compound	space group	theory	formation energy [eV atom⁻¹]
rhombohedral Pd2CuAg	R-3m	r²SCAN	-0.07